Calculated properties

Compound & Symmetry & Case & Theory & Remark & Result \\
\hline
copper dialuminide & I4/mcm & migration of the S interstitial & r2SCAN+rVV10 on rescaled r2SCAN geometries & not checked against measurements & migration energy Em along [001] excluding zero-point energy 1.27 eV; ZPE-corrected migration barrier in the [001] direction (ZPE from r2SCAN) 1.24 eV \\
MoC & P-6m2 & H migration by the interstitial mechanism & r2SCAN+rVV10 on rescaled r2SCAN geometries & not checked against measurements; the barrier along one axis is at rougher settings; one hop wasn't confirmed by a DFT saddle, so a barrier may be higher & migration energy Em along [001] excluding zero-point energy 0.51 eV; ZPE-corrected migration barrier in the [001] direction (ZPE from r2SCAN) 0.40 eV \\
ruthenium metal & P6₃/mmc & migration of the F interstitial & r2SCAN+rVV10 on rescaled r2SCAN geometries & not checked against measurements; reaching this path from the most stable site may cost more & migration energy Em along [001] excluding zero-point energy 0.54 eV; ZPE-corrected migration barrier in the [001] direction (ZPE from r2SCAN) 0.53 eV \\
tantalum mononitride & P6̄m2 & migration of the O interstitial & RPBE on rescaled r2SCAN geometries & not checked against measurements; a lower path may have been missed & migration energy Em along [001] excluding zero-point energy 3.73 eV; ZPE-corrected migration barrier in the [001] direction (ZPE from r2SCAN) 3.68 eV \\
iridium dioxide & P4₂/mnm & migration of the F interstitial & RPBE on rescaled r2SCAN geometries & not checked against measurements & migration energy Em along [001] excluding zero-point energy 0.30 eV; ZPE-corrected migration barrier in the [001] direction (ZPE from r2SCAN) 0.27 eV \\
vanadium disilicide & P6₂22 & migration of the H interstitial & r2SCAN & not checked against measurements & migration energy Em along [001] excluding zero-point energy 0.42 eV; Em along [001] (with ZPE) 0.38 eV \\